Calculated properties

BaTe (100)/SrGd<sub>2</sub>O<sub>4</sub> (001) by r2SCAN+rVV10 → work of separation 0.707 J/m², shortest distance across 2.66 Å, interface dipole -0.249 eV
MgO (100)/Li<sub>3</sub>TaO<sub>4</sub> (001) by r2SCAN+rVV10 → work of separation 2.24 J/m², shortest distance across 2.03 Å, interface dipole -0.795 eV